Calculated properties

Task: estimate the MACE-MPA-0 (machine-learned potential) result for TaPd5 (space group Cmmm) (+0.8% biaxial strain in the (010) plane).
Answer: E_strain 1.471 meV/atom and ⟨σ∥⟩ (tension positive) 1.855 GPa